With PET-OMAD-S (machine-learned potential), we obtain for CdHgZn2Se4 (P3m1, No. 156) (P3m1 ordering, 10% unlike pairs) an energy relative to the P3m1 order with 20% unlike pairs of 0.279 meV/atom.
Calculations on MgHgZn2S4 (P3m1) (P3m1 order with 30% unlike pairs) with SevenNet-l3i5 (machine-learned potential) yield an energy relative to the P3m1 order with 20% unlike pairs of -2.442 meV/atom.
With r2SCAN, we obtain for MgCdZn2S4 (P3m1, No. 156) (P3m1 ordering, 40% unlike pairs) an energy relative to the P3m1 order with 20% unlike pairs of 2.955 meV/atom.
Calculations on Ge2SbAlTe5 (P3m1, No. 156) (P3m1 ordering, 30% unlike pairs) with r2SCAN (remark: doubtful: it includes the strain energy of another functional's geometry) yield an energy relative to the P3m1 order with 20% unlike pairs of 2.791 meV/atom.
Calculations on Mg2CdZnTe4 (P3m1, No. 156) (P3m1 ordering, 30% unlike pairs) with SevenNet-0 (machine-learned potential) yield an energy relative to the P3m1 order with 20% unlike pairs of -0.151 meV/atom.
Calculations on Cd4SSeTe2 (P3m1, No. 156) (P3m1 ordering, 10% unlike pairs) with PBE yield an energy relative to the P3m1 order with 20% unlike pairs of -0.730 meV/atom.
Calculations on SnGe5Si2 (P3m1, No. 156) (P3m1 ordering, 30% unlike pairs) with PBEsol yield an energy relative to the P3m1 order with 20% unlike pairs of 0.746 meV/atom.
Calculations on Ge2BiAsTe5 (P3m1, No. 156) (P3m1 ordering, 30% unlike pairs) with rev-vdW-DF2 yield an energy relative to the P3m1 order with 20% unlike pairs of 3.589 meV/atom.